{"formula": "Ba2UMnS6", "sg": "Fm-3m", "case": "+0.5% [110] uniaxial strain", "xc": "PBEsol", "volume [Å³ per atom]": 24}
{"formula": "C4Cl6", "sg": "C2/m", "case": "at 6 GPa", "xc": "HSE06+D3", "volume [Å³ per atom]": 17}